| Crystal | Symmetry | Case | Functional | Mean separation of the defect's nitrogen atom from 4 neighbouring indium atoms [Å] | Mean separation of the defect's fluorine atom from 3 neighbouring indium atoms [Å] |
|---|---|---|---|---|---|
| bixbyite In2O3 | Ia-3 | F on O's site next to N on O's site, charge 0, C1 symmetry | RPBE at r²SCAN's lattice | 2.135 | 2.269 |